Computed values

bare Ge(100) in the p(2×2) buckled-dimer reconstruction, surface Ge atom (bonded to 3 Ge, and to N of the adsorbate; 0.6 Å below the adsorbate-free surface's top heavy atom) beside the adsorbed product of the step Hf(NMe2)3* → Hf(NMe2)2* + NMe2* (earlier: Hf(NMe2)4 dissociates at its bond to NMe2), coverage 0.78 per nm² by r²SCAN+rVV10 (remark: the product may have lower forms) -> d$_{min}$(Ge–Ge) 2.51 Å, upper end of the Ge–Ge bond-length range 2.55 Å, substrate–adsorbate bond distance d(Ge–N) 2.24 Å